{"formula": "bare Mo(110) surface relative to amorphous SiO2 with 4.1 OH nm⁻²", "case": "initial uptake of MoO2Cl2 after the inhibitor (diethylamino)trimethylsilane (100 Pa; a layer with a one-molecule gap in each cell wherever it stays), precursor partial pressure 10 Pa", "xc": "transition-state theory on optB88-vdW//r²SCAN+rVV10 (no better than guessing on published processes)", "remark": "r2SCAN+rVV10 missed its lab check on sticking probabilities; first steps on ideal surfaces, not a film's selectivity; one patch of a glass that a learned potential made; the slab has a lower form; this approach missed its lab check on selectivity; uptake on Mo(110) may be too high", "log10 of the uptake rate on Mo(110) over that on SiO2 (250 °C)": 5.6}